Calculated properties

Formula  System  Method  Remark  Result
self-trapped hole center in the peroxide configuration (q = +2) in amorphous In-Ga-Zn oxide (1:1:2 cation ratio)  charge +2, as a peroxide ion, with O bonded to Zn at 2.01 Å, Zn at 2.05 Å, and O bonded to Zn at 2.02 Å, Zn at 2.10 Å, Zn at 2.20 Å  r2SCAN  a learned potential made the glass; the holes would rather be in the valence band  d(O–O) 1.515 Å; highest local vibrational mode frequency of the defect (harmonic, frozen host) 794 cm-1; mean q_Bader of that O -0.70 e
WCl5 on clean Rh(111)  coverage 1.01 per nm², intact  vdW-DF2  the clean slab may have lower forms; at best metastable, as a reacted form is lower in r2SCAN+rVV10  d_min(W_ads-Rh_surf) 2.57 Å